{"compound": "Al3V", "space_group": "I4/mmm", "system": "antisite disorder, D022 structure, long-range order parameter 0.00, where 1 is ordered and 0 random, begun with parallel moments", "method": "GGA-PBEsol", "remark": "a cell changed shape, which a film might not allow", "typical distance from V to the nearest V [Å]": 2.61, "typical distance from V to the nearest Al [Å]": 2.65, "typical distance from Al to the nearest Al [Å]": 2.69}